DFT results

compound & symmetry & case & theory & remark & formation energy [eV/atom] \\
\hline
cubic Na3CaLuSe4 & P-43m, no. 215 & - & PBE & - & -1.28 \\
ZrTiGe2 & Pmma & - & PBEsol & - & -0.59 \\
PdSb & P63/mmc & started as wurtzite & LAK & - & -0.14 \\
trigonal HfSi4C5 & P3m1, no. 156 & - & PBE & doubtful: it includes the strain energy of another functional's geometry & -0.15 \\
rhombohedral BaLa2FeO6 & R-3, no. 148 & - & rSCAN & doubtful: it includes the strain energy of another functional's geometry & -2.68 \\
MnFePb4 & I422 & - & MACE-MPA-0 (machine-learned potential) & - & 0.27 \\
tetragonal TaSbS5 & I4mm, no. 107 & - & PBEsol & - & -0.15 \\
CdIn2S4 & Fd-3m & - & PBE & doubtful: it includes the strain energy of another functional's geometry & -0.58 \\